Calculated properties

compound & space group & case & functional & result \\
\hline
orthorhombic ordered Ga$_{0.5}$Al$_{0.5}$N & Pmn2$_{1}$, no. 31 & uniaxial strain ε = -1.2% along [100] & DFT-PBE & m$_{h}$* (harmonic average over directions) 0.599 m_e; E$_{strain}$ 1.575 meV/atom; uniaxial stress (+ tensile, − compressive) -3.677 GPa \\
tetragonal In$_{5}$AlP$_{6}$ & P-4m2, no. 115 & pressure: 6 GPa & GLLB-SC & m$_{h}$* (harmonic average over directions) 0.256 m_e \\